Computed values

[r2SCAN] amorphous InGaZnO4 cooled from the melt at 270 K/ps, Zn atom (neighbours O at 1.87, 2.10, 2.21 and 2.30 Å; H at 1.67 Å; nearest metal Zn at 2.62 Å; 1.67 Å from the defect) at interstitial H (charge -1; as H on metal; nearest metals Zn at 1.7 Å, Zn at 1.7 Å, Zn at 2.4 Å, Zn at 2.5 Å and Zn at 3.0 Å) (remark: such values missed their lab check; a learned potential made the glass; usually not the lowest form at this charge; the sign means little, as η is near 1): quadrupole coupling C_Q of ⁶⁷Zn = -35.8 MHz, field-gradient asymmetry η = 0.97